| Crystal | Symmetry | Case | Theory | Remark | Result |
|---|---|---|---|---|---|
| Ge₇Si₂C₃ | Cm | neutral vacancy on the germanium sublattice (site 1 of 7), 36-atom cell | LDA | - | density of states within about 0.4 eV of the Fermi energy 0.106 states/eV per atom |
| Sr-Ca-Cu compound SrCa₂Cu₂ | P4/mbm | hafnium substituting for strontium, 1 in 6 | HSE | - | density of states within about 0.4 eV of the Fermi energy 0.577 states/eV per atom |
| Pt-Pd compound PtPd₃ | P6̄m2 | - | HSE | - | density of states within about 0.4 eV of the Fermi energy 1.293 states/eV per atom |
| Mn-Ni-Cu compound MnNiCu₂ | P4/mmm | neutral vacancy on the copper sublattice, 32-atom cell | GGA-PBEsol | - | density of states within about 0.4 eV of the Fermi energy 0.489 states/eV per atom; degree of spin polarisation around EF -34.11 %; total spin moment ms of the cell 36.51 μ_B; maximum local spin moment 3.646 μ_B |
| ordered Mg₁.₅Zn₀.₅In | P4/mmm | - | r²SCAN+D3(BJ) | - | density of states within about 0.4 eV of the Fermi energy 0.366 states/eV per atom |
| Ti₂FeIr₂CuAl₂ | P4̄m2 | - | vdW-DF3-opt1 | - | density of states within about 0.4 eV of the Fermi energy 0.564 states/eV per atom |
| Ca₅NbN₄F₂ | Amm2 | antimony substituting for niobium, 1 in 4 | optPBE-vdW | doubtful: the cells may differ in a second way, such as a distortion that only some of them made, so their differences needn't come from the stated change | density of states within about 0.4 eV of the Fermi energy 0.165 states/eV per atom |
| ordered Ta₀.₇₅Nb₀.₂₅Mo | P4/mmm | hafnium substituting for niobium, 1 in 4 | TM | - | density of states within about 0.4 eV of the Fermi energy 0.813 states/eV per atom |
| CrNi6Sn | P4/mmm | Mn substituting for Cr, 1 in 4 | GGA-PBEsol | - | density of states within about 0.4 eV of the Fermi energy 1.020 states/eV per atom; degree of spin polarisation around EF 33.83 %; total spin moment ms of the cell 8.624 μ_B; maximum local spin moment 3.203 μ_B |
| Ca2MgPt4Si3 | P-4m2 | neutral Si vacancy (5-fold site), 30-atom cell | r²SCAN | - | density of states within about 0.4 eV of the Fermi energy 0.469 states/eV per atom |
| Ti5NbCo6 | C2/m | Cu substituting for Co (next to 5 Co, 2 Nb and 6 Ti), 1 in 12 | GGA-PBEsol | doubtful: it relaxed to a cell whose proportions differ from the given one's by over 8% | density of states within about 0.4 eV of the Fermi energy 0.946 states/eV per atom |
| Y₄AsSe₃ | I4/mmm | nitrogen substituting for selenium (site 1 of 2), 1 in 12 | SOGGA11 | - | density of states within about 0.4 eV of the Fermi energy 0.386 states/eV per atom |
| Ca₆As₃O₂ | I4/mmm | neutral interstitial calcium, 33-atom cell | r²SCAN+SOC | - | density of states within about 0.4 eV of the Fermi energy 0.357 states/eV per atom |
| Ta₄C₂SbAs | P6̄m2 | - | r²SCAN+D3(BJ)-ATM+SOC | - | density of states within about 0.4 eV of the Fermi energy 0.346 states/eV per atom |
| Hf2Pd | Fd-3m | neutral Pd-on-Hf antisite (14-fold site), 24-atom cell | SOGGA | - | density of states within about 0.4 eV of the Fermi energy 0.998 states/eV per atom |
| In-Sn-Bi compound In₁₂SnBi₃ | P4/mmm | - | GGA-PBEsol | doubtful | density of states within about 0.4 eV of the Fermi energy 0.472 states/eV per atom |
| calcium nickel carbide Ca₂NiC₂ | P3̄m1 | neutral vacancy on the nickel sublattice, 30-atom cell | r²SCAN | - | density of states within about 0.4 eV of the Fermi energy 0.489 states/eV per atom |
| PdNb2Te6 | C2/m | - | rVV10 | - | density of states within about 0.4 eV of the Fermi energy 0.372 states/eV per atom |
| SrHf2N3 | C2/m | P substituting for N (4-fold site), 1 in 15 | r²SCAN+SOC | - | density of states within about 0.4 eV of the Fermi energy 0.262 states/eV per atom |
| calcium titanium oxide CaTi₂O₄ | Cmcm | chlorine substituting for oxygen (next to 2 Ca and 3 Ti), 1 in 24 | r²SCAN | - | density of states within about 0.4 eV of the Fermi energy 0.428 states/eV per atom |
| Mg-Ir-Zn compound Mg₂Ir₃Zn₆ | C2/m | - | r²SCAN+SOC | - | density of states within about 0.4 eV of the Fermi energy 0.385 states/eV per atom |
| TiS | P-6m2 | Au substituting for Ti, 1 in 18 | r²SCAN | - | density of states within about 0.4 eV of the Fermi energy 0.377 states/eV per atom |
| La3Y2Se6 | C2/m | Te substituting for Se (next to 3 Y), 1 in 18 | HSE06+D3(BJ) | - | density of states within about 0.4 eV of the Fermi energy 0.259 states/eV per atom |
| D0c Pt₃Al | - | - | rVV10 | - | density of states within about 0.4 eV of the Fermi energy 0.508 states/eV per atom |